Computed values

- AsBa$_{2}$BiZn (P2$_{1}$/m, No. 11), biaxially strained by -2% in the (010) plane: DFT (LDA) theoretical band gap 0.29 eV
- Ba3Sc2Bi4 (C2/m), -0.75% biaxial strain in the (100) plane: GW (G0W0 from PBE) theoretical band gap 1.07 eV
- Ag2SiTe3 (Cc): B1WC theoretical band gap 1.12 eV
- H$_{8}$N$_{2}$S$_{2}$Si$_{4}$ (C2/c, No. 15): GLLB-SC theoretical band gap 5.59 eV
- Cd$_{2}$Hg$_{2}$S$_{2}$Se$_{3}$Zn (Cm, No. 8), (100)-plane biaxial strain: +2%, cell clamped out of plane: GW (G0W0 from r2SCAN) theoretical band gap 0.78 eV
- AgBi$_{2}$ (P$\bar{3}$m1, No. 164), lattice fixed to that of HgBi$_{2}$: mBEEF theoretical band gap 0.00 eV; vs experiment: unstrained AgBi2 (phase not stated): band gap = 0 eV (a metal, no gap)
- Ba$_{2}$OPSbZn$_{2}$ (Cm, No. 8), lattice fixed to that of Ba$_{2}$Zn$_{2}$PAsO: DFT-HSE06 theoretical band gap 0.98 eV
- As$_{4}$Ga$_{7}$Sb$_{3}$ (R3, No. 146), lattice fixed to that of In$_{7}$As$_{4}$Sb$_{3}$: DFT-PBEsol theoretical band gap 0.00 eV
- Ag$_{2}$Au$_{7}$In$_{2}$ (C2/m, No. 12), uniaxial strain ε = +0.5% along [001]: TM theoretical band gap 0.00 eV
- Ba$_{2}$GeS$_{8}$SiSr$_{2}$ (Pm, No. 6): DFT-r2SCAN theoretical band gap 3.10 eV
- KSe$_{2}$Sm (R$\bar{3}$m, No. 166), uniaxial ε_[11$\bar{2}$0] = +2%, ε$_{⊥}$ = 0: DFT-PBEsol theoretical band gap 0.00 eV
- K2NbBr2I4 (I4/mmm): DFT-PBEsol theoretical band gap 0.00 eV